Computed values

compound & symmetry & case & theory & remark & intrinsic resistivity at 300 K [uOhm cm] \\
\hline
L12 VIr3 & - & with the lattice vectors of TiIr3 & r2SCAN & - & 13.2 \\
Ba4SbP & P4/mmm & - & r2SCAN & - & 73.3 \\
tantalum molybdenum tungsten carbide (Ta2MoWC3) & R3m & - & PBEsol & - & 51.0 \\
Ta6CN5 & Amm2 & - & r2SCAN & - & 22.3 \\
HfSb2 & I4/mcm & - & PBEsol & doubtful & 57.6 \\
ordered Zr0.25Ti0.75C & Pmmm & - & PBEsol & - & 17.1 \\
yttrium nickel phosphide (YNi2P2) & P-3m1 & with the lattice vectors of ScNi2P2 & PBEsol & - & 19.1 \\
T′-La2CuO4 & I4/mmm & - & PBEsol & - & 27.2 \\